Computed values

compound, space group, case, experimental value, method, remark, result
GaGd3O, #221, -, -, MACE-MPA-0 (machine-learned potential), -, ΔH_f -1.4 eV atom⁻¹
ordered HfSnSSe2.5Te0.5, #156, 2:2 superlattice, -, r2SCAN+D3(BJ), -, mean density of states in a window of roughly ±0.4 eV centred on E_F 0.119 states/eV per atom
Tl6Zr, #225, -, -, r2SCAN-L, doubtful: it includes the strain energy of another functional's geometry, ΔH_f 0.1 eV atom⁻¹
post-perovskite ZnNaF3, -, -, -, WC, -, computed bandgap 4.4 eV
La2S3, P21/m, -, "La2S3 (γ, Th3P4-defect structure, I-43d): refractive index = 2.8 (at 550 nm)", HSE06 hybrid DFT, -, threshold energy for strong absorption (10 per micrometer) 3.264 eV; reflectance at 589 nm 23.47 %; n at 589 nm 2.879; Im(ñ) at 589 nm 0.022; n at 193 nm 2.562; Im(ñ) at 193 nm 1.954
ScHfRuCo, P4mm, -, -, AM05, -, mean density of states in a window of roughly ±0.4 eV centred on E_F 0.473 states/eV per atom; DOS spin polarization near E_F 3.74 %; maximum atom-resolved spin moment 0.313 μB
ordered Hf0.5Zr0.5Ge, #26, 2:2 superlattice, -, DFT (PBEsol), -, ΔH_f -0.8 eV atom⁻¹
Po2Bi2S, -, 2D sheet, -, HSE12, -, computed lowest direct bandgap 1.455 eV
Mg2CaS3, #164, -, -, SCAN, -, electron band mass 0.49 m_0
Pt2CoMn, #123, -, -, PBEsol+DMFT, not the ground state, computed bandgap 0.0 eV
AlInSe3, #160, -, -, r2SCAN meta-GGA, -, hole effective mass (harmonic mean over directions) 0.817 m_0
TaSi2, #70, -, "TaSi2 (P6222): Debye temperature = 465 K (calorimetric, low-temperature specific heat)", DFT (PBEsol), -, Debye temperature Θ_D from the average sound velocity 493.7 K